Simulation summary

ordered ScGa0.5Al1.5 (R-3m)
functional: HSE06
minimum optical phonon frequency ω_min at the Γ point (imaginary modes negative): 117.0 cm-1

ordered ZnS0.4Se0.2Te0.4 (R3m)
functional: PBEsol
minimum optical phonon frequency ω_min at the Γ point (imaginary modes negative): 32.96 cm-1
mean κ_lat (T = 300 K): 7.391 W/(m K)
lattice thermal conductivity perpendicular to the c axis at 300 K: 8.401 W/(m K)
lattice thermal conductivity (κ_xx + κ_yy + κ_zz)/3 at 300 K with one isotope per element: 7.633 W/(m K)

In2S3 (R-3c), -2% biaxial strain in the (11-20) plane
functional: MACE-MPA-0 (machine-learned potential)
minimum optical phonon frequency ω_min at the Γ point (imaginary modes negative): 59.94 cm-1

CaMg2Cd3 (P4/mmm)
functional: optPBE-vdW
minimum optical phonon frequency ω_min at the Γ point (imaginary modes negative): 57.91 cm-1

Au1 In1 Ni1 (F-43m)
functional: r²SCAN
minimum optical phonon frequency ω_min at the Γ point (imaginary modes negative): 116.7 cm-1

As3 Ga5 N2 (R3m), P = 3 GPa
functional: MACE-MPA-0 (machine-learned potential)
minimum optical phonon frequency ω_min at the Γ point (imaginary modes negative): 40.72 cm-1

AlTaO4 (F-43m), on the lattice of AlVO4
functional: PBE0-1/3
minimum optical phonon frequency ω_min at the Γ point (imaginary modes negative): -229.6 cm-1

Co1 Ir7 (Fm-3m)
functional: HISS
minimum optical phonon frequency ω_min at the Γ point (imaginary modes negative): 110.1 cm-1

N1 V1 W1 (C2/m)
functional: PBEsol
minimum optical phonon frequency ω_min at the Γ point (imaginary modes negative): 108.9 cm-1
electron-phonon coupling constant λ: 0.524
electron mean free path at 300 K: 3.261 nm

Au1 Ca1 Cu1 Ge2 (I-4m2)
functional: SevenNet-0 (machine-learned potential)
minimum optical phonon frequency ω_min at the Γ point (imaginary modes negative): -32.67 cm-1

Cu1 O4 Sr2 (I4/mmm)
functional: HSE06
minimum optical phonon frequency ω_min at the Γ point (imaginary modes negative): 121.5 cm-1

As1 In6 P3 Sb2 (P3m1), -1% axial strain in the [1-100] direction
functional: SG4
minimum optical phonon frequency ω_min at the Γ point (imaginary modes negative): 19.95 cm-1

chromium monocarbide (Cmcm), in the unit cell of CrB
functional: r²SCAN
minimum optical phonon frequency ω_min at the Γ point (imaginary modes negative): -193.3 cm-1

Ba10 La1 Sr1 (I4/mmm)
functional: PBEsol
minimum optical phonon frequency ω_min at the Γ point (imaginary modes negative): 31.44 cm-1

Ag1 Au2 Cu2 (C2/c), biaxially strained by +0.75% in the (001) plane
functional: r²SCAN
minimum optical phonon frequency ω_min at the Γ point (imaginary modes negative): 36.34 cm-1

Hf2NbV5S12 (P1), +3.6% biaxial strain in the (001) plane, other dimensions held
functional: HSE06
minimum optical phonon frequency ω_min at the Γ point (imaginary modes negative): 62.17 cm-1

wurtz-stannite MgCu2SiSe4, [010]–[100] shear strain: +4.5%
functional: r²SCAN
minimum optical phonon frequency ω_min at the Γ point (imaginary modes negative): 45.41 cm-1
mean high-frequency relative permittivity: 7.066
mean long-wavelength refractive index: 2.658

chalcopyrite cadmium silicon arsenide (I-42d), [110]–[001] shear strain: +1.5%
functional: MACE-MPA-0 (machine-learned potential)
minimum optical phonon frequency ω_min at the Γ point (imaginary modes negative): 45.13 cm-1

HfV2Al4 (I4/mmm), on the lattice of HfV2Ga4
functional: PBEsol
minimum optical phonon frequency ω_min at the Γ point (imaginary modes negative): 118.5 cm-1

Y2C electride (R-3m), -0.8% biaxial strain in the (0001) plane
functional: PBEsol
minimum optical phonon frequency ω_min at the Γ point (imaginary modes negative): 136.8 cm-1

Al1 In2 Ir3 (P4/mmm), biaxially strained by +3.6% in the (001) plane
functional: PET-OMat-S (machine-learned potential)
minimum optical phonon frequency ω_min at the Γ point (imaginary modes negative): 61.01 cm-1

B1 C1 In2 Ir2 Ni4 (I4/mmm)
functional: HSE06
minimum optical phonon frequency ω_min at the Γ point (imaginary modes negative): 51.16 cm-1

Cu1 La2 Li1 O2 Se2 (P-4m2), in the unit cell of LiLa2CuO2S2
functional: PBEsol
minimum optical phonon frequency ω_min at the Γ point (imaginary modes negative): 88.11 cm-1
mean high-frequency relative permittivity: 7.275
mean long-wavelength refractive index: 2.697

CaSb2SnO6 (R3)
functional: PBEsol
minimum optical phonon frequency ω_min at the Γ point (imaginary modes negative): 66.01 cm-1
mean high-frequency relative permittivity: 4.481
mean long-wavelength refractive index: 2.117
n_e − n_o: -0.078